formula	method	remark	result
Zr(C$_2$H$_5$)Cl$_3$(ads) → ZrCl$_3$(ads) + C$_2$H$_5$(ads) on Al-terminated ZrAl3-type ZrAl$_3$(110)	harmonic transition-state theory on rev-vdW-DF2	this method missed its lab check on barriers	log10 of the rate constant of the forward reaction in s⁻¹ at 200 °C 7.7; log10 of the rate constant of the forward reaction in s⁻¹ at 300 °C 8.9; log10 of the rate constant of the forward reaction in s⁻¹ at 400 °C 9.7; log10 of the reverse rate constant in s⁻¹ at 300 °C, per site at unit coverages 11.1
I abstraction by adsorbed Al(CH$_3$CH(CH$_2$)CH$_3$)2 from CuI* on Al/Cu-terminated η2-CuAl(001) (lattice axes ordered b < c < a), forming Al(CH$_3$CH(CH$_2$)CH$_3$)2I* and Cu*	harmonic transition-state theory on rev-vdW-DF2	this method missed its lab check on barriers	log10 of the forward rate constant in s⁻¹ at 200 °C, per site at unit coverages 6.8; log10 of the forward rate constant in s⁻¹ at 300 °C, per site at unit coverages 7.8; log10 of the forward rate constant in s⁻¹ at 400 °C, per site at unit coverages 8.6; log10 of the reverse rate constant in s⁻¹ at 300 °C, per site at unit coverages 10.9